DFT results

Calculations on a free-standing (101) film of 6 cation layers cut from tetragonal (P42/nmc) HfO2 (indexed on a 3.6 × 3.6 × 5.2 Å cell, 1×2 cell, bare, doped with 2 La for Hf and 1 O vacancy per 89 Å² cell, dopants in the outermost cation layer) with PBEsol on r2SCAN+rVV10 geometries (remark: the same calculation in r2SCAN+rVV10 missed its lab check; the doped film is only metastable; the doped film is only metastable with the dopants in the middle) yield an energy change on moving La from the middle of the film to the given site (negative if favorable) of -1.659 eV per La. With r2SCAN+rVV10, we obtain for silicon-doped HfO₂ in the polar Pca2_1 phase, Si on 6.25% of cation sites ((111) film, -2% biaxial strain, Hf₃₀Si₂O₆₄ SQS cell, homogeneous polarization switching with polar and spacer layers interchanged) (remark: this method missed its lab check; another path to the same state is lower; real films switch at far lower fields) a forward intrinsic coercive field (maximum-slope estimate from the switching path) of 6.6 MV/cm and a homogeneous-switching coercive field from the path's steepest slope, backward of 6.6 MV/cm. Calculations on the gas-phase ion-pair formation e⁻ + ZnHCl → ZnCl⁺ + H⁻ + e⁻ with r2SCAN-D4//ωB97X-D3(BJ) (remark: not checked against measurements) yield an E_th (thermochemical, 0 K) of 11.79 eV. With scalar-relativistic CCSD(T), we obtain for an isolated pair of neutral Mg and Ti atoms (lowest electronic state found, head-on collision, by centre-of-mass energy) (remark: not checked against measurements) a turning-point distance for a collision energy of 1 eV of 2.347 Å, a turning-point distance for a collision energy of 3 eV of 1.961 Å, a turning-point distance for a collision energy of 10 eV of 1.517 Å, a turning-point distance for a collision energy of 30 eV of 1.204 Å, a turning-point distance for a collision energy of 100 eV of 0.907 Å and a turning-point distance for a collision energy of 300 eV of 0.628 Å.